First-principles data

crystal  case  theory  remark  result
aminated monoclinic HfO2(001) with bridging NH2 at 3.8 per nm² and bridging OH at 3.8 per nm²  etch step *Hf + *OH + HI(g) → *Hf-I + H2O(g) (HI turning OH into H2O), 1.06 nm² cell  r2SCAN+rVV10  the path doesn't form the gaseous product; the surface is metastable, as it has a lower form  ΔE_ZPE for the barrier measured from the adsorbed state -0.03 eV; ΔZPE‡ (separated reactants → TS) 0.00 eV
Ge(100)-(2×1), with one SH and one H on each dimer, and every SH on the same side of the row  etch step (*Ge)2(*GeH)Ge(SH) + H2O(g) + H2O(g) → (*Ge)2(*GeH)Ge(OH) + H2O(g) + H2S(g) (H2O replacing SH, with a second H2O as the proton's relay), at a site where one Ge atom starts bonded to S at 2.26, Ge at 2.45, Ge at 2.46, Ge at 2.50 Å, 1.28 nm² cell  r2SCAN+rVV10  -  ΔE_ZPE for the barrier measured from the adsorbed state -0.13 eV; ΔZPE‡ (separated reactants → TS) 0.06 eV; zero-point energy correction to the co-adsorption energy of the reactant pair before reaction 0.19 eV; ZPE correction to the reaction energy (separated reactants → separated products) -0.06 eV
α-cristobalite SiO2(101) with 4.9 single silanols per nm²  reaction O-WF5* + N2H4 → O-WF4(NHNH2)* + HF (co-reactant's ligand exchange; following O-H* + WF6 → O-WF5* + HF; the grafted W is bonded to one O of the surface), 1.63 nm² cell  r2SCAN+rVV10  -  ZPE(TS) − ZPE(adsorbed state) -0.15 eV; difference in zero-point energy between the transition state and the separated reactants 0.00 eV; zero-point vibrational energy (ZPVE) correction to the adsorption energy of the reactant before it reacts 0.15 eV; ZPE correction to the reaction energy, separated reactants → separated products -0.01 eV
H/Si(100)-(2×1) with one H at each end of every dimer  reaction Si-H* + La(iPrCp)3 → Si-La(iPrCp)2* + iPrCpH (ligand exchange on a hydrogen-ended surface), 1.18 nm² cell  r2SCAN+rVV10  crowded by its periodic images  ZPE contribution to Ea (from the adsorbed state) -0.07 eV; zero-point vibrational energy (ZPVE) correction to the transition state energy with respect to the isolated reactants -0.07 eV
pristine (10-10) facet of β-phase Si3N4  etch step CH2F2(g) → CH2F (on 1 N) + F (on 1 Si), with the surface's N-Si parted (CH2F2 breaking its C-F bond), 1.32 nm² cell  r2SCAN+rVV10  -  zero-point correction to the activation barrier (from the start of the path) -0.03 eV; zero-point correction to the barrier measured from the separated reactants 0.00 eV; zero-point energy difference, product minus isolated reactants 0.06 eV
(111)A-oriented InP with a clean 2×2 surface  reaction SiH4(g) → SiH3* + H* (dissociative adsorption; SiH3 goes to the P atom and H to the In atom) at two bonded surface atoms (bare In and bare P), 1.80 nm² cell  r2SCAN+rVV10  -  ZPE(TS) − ZPE(adsorbed state) -0.03 eV; difference in zero-point energy between the transition state and the separated reactants 0.00 eV; zero-point vibrational energy (ZPVE) correction to the adsorption energy of the reactant before it reacts 0.03 eV; zero-point vibrational contribution to the energy of reaction, with the separated reactants as the zero of energy and the product as the final state 0.02 eV
clean InN (10-10)  reaction AlCl3(g) → AlCl2* + Cl* (dissociative adsorption; AlCl2 goes to the N atom and Cl to the In atom) at two bonded surface atoms (bare In and bare N), 1.61 nm² cell  r2SCAN+rVV10  the saddle may be that of another motion  ZPE(TS) − ZPE(adsorbed state) -0.01 eV; difference in zero-point energy between the transition state and the separated reactants 0.03 eV
otherwise unpassivated GaN(10-10) surface  reaction N2H4(g) + C2H5* → N2H3* + C2H6(g) (exchange with a surface group; the molecule's H atom bonds to the surface group's C atom, and the rest of the molecule stays on the surface) at a surface Ga atom, a neighbouring N bears H, 1.32 nm² cell  r2SCAN+rVV10  -  ZPE(TS) − ZPE(adsorbed state) -0.13 eV; difference in zero-point energy between the transition state and the separated reactants -0.06 eV; zero-point vibrational energy (ZPVE) correction to the adsorption energy of the reactant before it reacts 0.08 eV; ZPE correction to the reaction energy, separated reactants → separated products 0.01 eV